Simulation summary

Q: What does TASK give for Si_C near the 4H-SiC(1-100)/SiO$_2$ interface (4H-SiC region, 5.6 Å from interface no. 1, 4 Si in the site's first coordination shell) (remark: one site in one model; shallow levels aren't counted)?
A: The thermodynamically stable charge state with E$_F$ at the 4H-SiC valence band maximum is 1 e and the most stable charge state when E$_F$ lies at the CBM of 4H-SiC is 0.00 e.